First-principles data

GGA-PBEsol gives NbPt3 (space group I4/mmm, #139) a formation energy of -0.68 eV per atom. GGA-PBEsol gives BaCaPt4Bi2Sb2 (space group P2_1/m, #11) (superlattice with 2/2 periodicity) a density of states within about 0.4 eV of the Fermi level of 0.484 states/eV per atom. MACE-MPA-0 (machine-learned potential) gives Zr4Ag (space group I4/mmm, #139) a formation energy of -0.04 eV per atom. r²SCAN gives SrPt3B (space group P4mm, #99) a calculated band gap of 0.00 eV.